Computed values

compound; symmetry; system; theory; remark; result
cubic Ge2O3Rb2; I213; -; r2SCAN; -; volume 20.3 Å^3/atom
delta-AuSn; -; (10-12) face; PBE; -; workfunction 4.52 eV
HfO2: monoclinic HfO2 with 2 Ta added, and 2 Hf and 1 O removed, in charge state +2, structure 4d1f4c; -; -; our DFT code (PBEsol); -; ΔE vs. initial structure -0.44 eV
TbNiGa2; Cmcm; (010) surface; RPBE; -; N adsorption energy (RPBE) -0.53 eV
trigonal Bi2S5Sr2; P-3m1; (0001) face; r2SCAN+rVV10; -; γ_surf 0.13 J m⁻²
orthorhombic NaO6TeV; Ima2; -; r2SCAN+U; -; magnetic moment 0.00 μ_B/atom
trigonal F2SSn2; P-3m1; -; r2SCAN; -; theoretical Eg^dir 1.51 eV
Pb2ScTaO6; R3; -; HSE06; -; theoretical band gap 4.13 eV
ThCu2Sb2; P-3m1; -; r2SCAN+rVV10; -; volume 23.2 Å^3/atom
tetragonal BaF10Sr3Zn; I4mm; -; r2SCAN; -; magnetic moment 0.00 μ_B/atom
cubic Be2CsF5; P4132; -; r2SCAN; -; formation energy -3.44 eV/atom
GaSb:Ge (10% AlSb, [Ge] = 10^18.5 cm⁻³, growth temperature 525 °C, anion share 0.2); -; -; VASP (PBEsol with hybrid band edges); in holes, at the solubility limit; base-10 logarithm of the doping limit per cm³ 19.95